PBE+D3(BJ) run on WSTe (R3m), (0001)-plane biaxial strain: -0.5% finished: lattice constant a = 3.310 Å, c-axis length = 19.37 Å, calculated density = 9.312 g/cm^3, mean nearest-neighbour distance = 2.520 Å, minimum first-shell coordination distance d_min of S = 2.422 Å, longest center-to-vertex distance in the S coordination polyhedron = 2.422 Å
PBEsol run on Ga2InN3 (P3m1) finished: lattice constant a = 3.293 Å, c-axis length = 16.23 Å, calculated density = 6.458 g/cm^3, mean nearest-neighbour distance = 1.982 Å, minimum first-shell coordination distance d_min of In = 2.085 Å, longest center-to-vertex distance in the In coordination polyhedron = 2.173 Å
PBE run on Pt8Ge3Si5 (Pm) finished: lattice constant a = 5.713 Å, b = 3.662 Å, c-axis length = 12.16 Å, calculated density = 12.52 g/cm^3, mean nearest-neighbour distance = 2.450 Å, β angle of the conventional unit cell = 90.25 deg
PBEsol run on SnGaCu6 (Pmm2), (001)-plane biaxial strain: +0.8% finished: lattice constant a = 4.274 Å, b = 5.382 Å, c-axis length = 4.538 Å, calculated density = 9.061 g/cm^3, mean nearest-neighbour distance = 2.572 Å, minimum first-shell coordination distance d_min of Sn = 2.663 Å
rVV10 run on Zr2S3Se (P3m1) finished: lattice constant a = 3.731 Å, c-axis length = 11.84 Å, calculated density = 4.159 g/cm^3, mean nearest-neighbour distance = 2.610 Å
PBE+D3(BJ) run on MoW3S4Se4 (Pm), +0.75% [010] uniaxial strain finished: lattice constant a = 5.555 Å, b = 3.240 Å, c-axis length = 12.48 Å, calculated density = 8.070 g/cm^3, mean nearest-neighbour distance = 2.446 Å, minimum first-shell coordination distance d_min of Se = 2.521 Å
PBEsol run on Bi2Sn3 (Pn-3m), at a pressure of 0.5 GPa finished: lattice constant a = 7.174 Å, calculated density = 6.962 g/cm^3, mean nearest-neighbour distance = 3.107 Å, minimum first-shell coordination distance d_min of Bi = 3.107 Å, longest center-to-vertex distance in the Bi coordination polyhedron = 3.107 Å, ΔV/V0 = -1.274 %
PBE run on ScIn2AlN4 (Pmmm) finished: lattice constant a = 3.188 Å, b = 4.583 Å, c-axis length = 6.368 Å, calculated density = 6.383 g/cm^3, mean nearest-neighbour distance = 2.224 Å